Calculated properties

crystal	symmetry	case	functional	remark	result
wurtzite BeO	P63mc	S migration by the vacancy mechanism, path: the lowest for long-range travel within one plane, on O's site, paired with a vacancy of O, charge +2	GGA-PBEsol	a rival form or path lies close; not checked against measurements	activation volume for migration (positive when the barrier increases with pressure) 0.9 Å^3; biaxial strain sensitivity of the activation energy for migration, (001) plane, tension positive 45 meV/%; smallest signed change in migration barrier per unit tensile strain over all orientations, uniaxial stress along [100] -37 meV/%; (∂E$_{m}$/∂ε)_max over orientations, uniaxial stress along [100], tension positive 109 meV/%
unmodified RuAl (110) surface	-	ordered monolayer of the sulfonic acid C18H38O3S (R-SO3H → RSO3* + ½ H2, R = octadecyl), areal density 3.19 nm⁻², 2-molecule supercell	rev-vdW-DF2	this kind of calculation missed its lab check; r2SCAN+rVV10's magnetism here may be an artefact; such tilts were far too large	mean chain tilt from the substrate normal 56.5 °
B1 magnesia	-	Ga–B defect pair (Ga$_{\mathrm{Mg}}$–B$_{\mathrm{Mg}}$), charge +2, Cs symmetry, local vibrational mode: the 2nd highest of 4	PBEsol at r2SCAN's lattice	its lab check passed, but had no case like this	mode frequency (harmonic) 1133 cm^-1
4H-silicon carbide	-	Ru in an interstitial position (Ru$_{\mathrm{i}}$), 4H polytype, charge +1, spin 1/2, about Cs symmetry, nucleus: Si with 4 C at 1.84 to 1.88 Å, 4.01 Å from the atom with the most spin	PBEsol on HSE06 geometries	-	spin density integrated over the atom's Voronoi cell 0.026 electrons
one Br atom + pristine 1L-WS$_{2}$ (1H phase, no substrate)	-	-	RPBE-D3(0) on r2SCAN+rVV10 geometries	r2SCAN+rVV10 missed the one such barrier measured; bonds of the sheet break open; new bonds form within the sheet; the atom probably desorbs more easily than it passes; partly strain, at r2SCAN+rVV10's lattice constant	energy barrier for passing through the sheet from the landing site 9.96 eV
zinc-blende gallium(III) arsenide	F-43m	O–As defect pair (O$_{\mathrm{As}}$–As$_{\mathrm{Ga}}$), charge 0, spin 1/2, about C3v symmetry, nucleus: Ga with 4 As at 2.45 to 2.49 Å, 6.82 Å from the atom with the most spin, mean of 6 alike	DD-PBE0 on HSE06 geometries	this charge is never the stable one; the cell is far too small for this state; the isotropic part lacks core polarization	A$_{iso}$(⁶⁹Ga) 115 MHz; Ga-69 dipolar hyperfine constant A$_{dip}$ (A∥ = A$_{iso}$ + 2A_dip) 1.79 MHz
Si dangling bond (backed by three O) with Sb in place of the Si near the interface of SiO2 on Si0.75Ge0.25(110) strained to Si	-	a-SiO$_{2}$ side of interface 2, d = 4.3 Å	r²SCAN	one site in one model; not checked against measurements	passivation reaction energy (negative if exothermic) exchanging atoms with rhombohedral Sb and Si (Fermi level at mid-gap of Si0.75Ge0.25) 1.65 eV
monoclinic gallium(III) oxide	-	vacancy–Be defect pair (V$_{\mathrm{O}}$–Be$_{\mathrm{Ga}}$), Ga site with 4 O neighbours at a mean 1.84 Å and O site with 3 Ga neighbours at a mean 1.91 Å, magnetic moment 1 μ_B at q = 0 and 0 μ_B at q = -1, metastable configuration at q = -1	r²SCAN	one charge is never the lowest (negative U); the host also self-traps holes; such energies were too low in their lab check	vertical emission energy for recombination of a valence band hole with the defect in charge state -1 1.15 eV
BAs (F-43m) with Zn on 3.12% of the B sites (1.1×10²¹ cm⁻³)	-	periodic array of neutral dopants, at the undoped r2SCAN lattice, no spin-orbit coupling	LAK on r2SCAN geometries	the same calculation in HSE06 missed its lab check	rigid-band m*$_{opt}$ of the dopant-free host at matched hole concentration 0.357 m_0; unscreened intraband plasma energy ħω_p of the dopant-free host with the Fermi level rigidly shifted to the same hole density 2.10 eV
reactant complex (RC) for the ligand-exchange reaction RuOF$_{4}$ + SiH$_{2}$Cl$_{2}$ → RuOClF$_{3}$ + SiH$_{2}$ClF in the gas phase	-	calculated as a singlet	ωB97X-D3(BJ)	-	Ru–F separation for the bond that undergoes scission in the reaction 1.84 Å; Mayer bond order of the Ru–F bond broken in the reaction 0.79; Si–Cl separation for the bond that undergoes scission in the reaction 2.05 Å; Mayer bond order of the Si–Cl bond broken in the reaction 1.10; d(Ru–Cl) for the bond formed by the reaction 3.70 Å; Ru-Cl Mayer bond order (bond formed by the reaction) 0.04
H$_{3}$PO$_{4}$-induced splitting of Sc(OH)$_{2}$(H$_{2}$O)-NHSc(OH)$_{2}$(H$_{2}$O) (ScN model cluster) at its Sc–N bond under aqueous conditions	-	3 additional explicit water molecules, 1 M etchant, pathway in which the metal first binds the incoming group	PBE0-D3(BJ)/SMD//B3LYP-D4	this method missed its lab check; the metal has fewer neighbors than in many solids, so may react far more easily than its film; the metal may hold too few waters; ωB97M-V's barriers on metals are below measured ones; forms with a further bridge, which can be much lower, were left out	Gibbs energy of activation at 25 °C taken as the largest increase from the reactants or any preceding minimum on or off the reaction path 63.3 kJ mol⁻¹; common logarithm of the transition-state theory (TST) rate per bond per second in 1 molar etchant at 25 °C 1.7
SiO$_{2}$(101) (α-cristobalite, 4.9 single silanols/nm²)	-	band of the antisymmetric deformation of CH3 bonded to Si (4 modes per cell) at the reacting site after the step O-H* + SiMe3(NC4H8) → O-SiMe2(NC4H8)* + CH4, computational cell 1.6 nm² in area	rev-vdW-DF2	such values missed their lab check in r2SCAN+rVV10; the product may have lower forms	harmonic band position averaged over modes with intensities as weights 1408 cm^-1
formation of MoP* and NH$_{3}$* from Mo(NH$_{3}$)P* on the Mo/N-terminated (001) facet of β-phase Mo$_{2}$N	-	-	rev-vdW-DF2	this method missed its lab check	E$_{a}$ from the adsorbed reactant 0.86 eV
pseudomorphic Si0.5Ge0.5 on Si(001)	-	Si atom (bonded to 3 Si at 2.35 to 2.39 Å; 2.1 Å from the defect's centre; 0.7 Å into the Si0.5Ge0.5 from the interface) at a Si vacancy (charge -1; spin moment 1 μB; 2.1 Å into the Si0.5Ge0.5 from the interface) in a stack	HSE06 ΔSCF	atoms' shifts narrowly missed their lab check; one small model of the interface; the mean of any spin-split line; includes a move of the unpaired electrons, which photoemission may not show; the frozen core made Si's shifts 12% too large in test molecules	E$_{B}$(Si 2p, with defect) − E$_{B}$(Si 2p, same atom without defect) -0.83 eV
gaseous TaMe4	-	name: tetramethyltantalum	binary-encounter-Bethe (BEB) theory on G0W0 levels//ωB97X-D3(BJ)	not checked against measurements; a structure keeps a stray imaginary mode	total ionisation cross section σ$_{ion}$ for 8 eV electrons 0.386 Å²; total ionisation cross section σ$_{ion}$ for 10 eV electrons 0.798 Å²; total ionisation cross section σ$_{ion}$ for 12 eV electrons 1.93 Å²; total ionisation cross section σ$_{ion}$ for 15 eV electrons 4.39 Å²; total ionisation cross section σ$_{ion}$ for 20 eV electrons 9.15 Å²; total ionisation cross section σ$_{ion}$ for 30 eV electrons 15.3 Å²
tetragonal (P42/nmc) Hf$_{0.5}$Zr$_{0.5}$O$_{2}$ co-doped with 9.38 at.% La and 9.38 at.% P (cation basis)	-	no applied stress, one SQS realization with cell contents Hf$_{13}$Zr$_{13}$La$_{3}$P$_{3}$O$_{64}$	r2SCAN+rVV10	this method missed its lab check; the tetragonal cell is distorted, and is tetragonal only on average	energy relative to the monoclinic phase -144.7 meV per formula unit
wurtzite AlN	P63mc	Ge on Al's site next to Mg on Al's site, charge +1, spin 1/2, about Cs symmetry, nucleus: Al with 4 N at 1.87 to 1.91 Å, 1.91 Å from the atom with the most spin	DD-PBE0 on HSE06 geometries	the isotropic part lacks core polarization	isotropic hyperfine parameter a for ²⁷Al -26.7 MHz; ²⁷Al dipolar hyperfine coupling b (A$_{∥}$ = a$_{iso}$ + 2b) 1.16 MHz
ordered Hf$_{0.5}$Zr$_{0.5}$O$_{2}$	Pc	W–Sc defect pair (W$_{\mathrm{Hf}}$–Sc$_{\mathrm{Hf}}$), polar orthorhombic phase, Hf and Zr in alternate (001) planes, charge 0, spin 1/2, about C1 symmetry, nucleus: Zr with 7 O at 2.03 to 2.27 Å, 3.41 Å from the atom with the most spin	HSE	hardly checked against measurements for such a metal; the isotropic part lacks core polarization	⁹¹Zr anisotropic hyperfine coupling constant b (A∥ = a + 2b) -0.73 MHz
monoclinic hafnia	-	W–Si defect pair (W$_{\mathrm{Hf}}$–Si$_{\mathrm{Hf}}$), charge 0, spin 1, about C1 symmetry, nucleus: Si with 4 O at 1.65 to 1.72 Å, part of the defect, 3.65 Å from the atom with the most spin	PBEsol on HSE06 geometries	the isotropic part lacks core polarization	²⁹Si isotropic hyperfine coupling constant -17.6 MHz; ²⁹Si dipolar hyperfine coupling T (A∥ = a$_{iso}$ + 2T) -0.69 MHz
H interstitial in amorphous In-Ga-Mg-O (In:Ga:Mg = 1:1:1)	-	average over sites	HSE06 (relaxed in HSE06)	a learned potential made the glass; not checked against measurements; leaves out levels buried in the valence band, so may be too shallow; some of its traps are shallow in r2SCAN, and may ionise in a larger cell	KS defect level (filled) relative to CBM, q = -1, hydroxyl configuration beside two trapped electrons -1.42 eV
surface step N,N,N′,N′-tetramethylethylenediamine* → CH$_{3}$N(CH$_{3}$)CH$_{2}$CHN(CH$_{3}$)CH$_{3}$* + H* on Co/Si-terminated CoSi$_{2}$(110)	-	tmeda: tetramethylethylenediamine	RPBE//rev-vdW-DF2	-	apparent activation barrier, referenced to the gas-phase reactant 1.05 eV
wurtzite ZnO	P63mc	Mo on Zn's site, charge +2, spin 1, about C3v symmetry, nucleus: O with 3 Zn at 1.97 Å and 1 Mo at 2.19 Å, 2.19 Å from the atom with the most spin	HSE	-	oxygen-17 hyperfine interaction tensor eigenvalue closest to zero 0.38 MHz; intermediate-magnitude principal value of the ¹⁷O hyperfine tensor 0.38 MHz; principal component of A(¹⁷O) with the largest absolute value 4.55 MHz; core contribution to the ¹⁷O Fermi contact term 0.14 MHz
hexafluorobutadiene adsorbed on bare bixbyite Y2O3(111)	-	coverage 0.52 per nm², reacted: split into 2 × F (on Y) and C4F4 (on O and Y), 2 C-F bonds opened	r2SCAN+rVV10	not checked against measurements; other products may be lower	reaction energy for chemisorption from the gas, with reaction at the surface (negative = exothermic) -6.63 eV
θ-aluminum oxide	-	N at the O position (N$_{\mathrm{O}}$), O site with Al coordination number 3 and average bond distance 1.83 Å, supercell moment 1 μB for charge +2, 0 μB for charge +1, metastable atomic arrangement for charge +1	DD-r2SCAN	such values missed their lab check	vertical emission energy for recombination of a conduction band electron with the defect in charge state +2 3.88 eV; vertical photoionization energy for electron emission from charge state +1 7.95 eV; vertical emission energy for recombination of a valence band hole with the defect in charge state +1 0.70 eV; vertical optical transition energy for hole ionization at q = +2 4.77 eV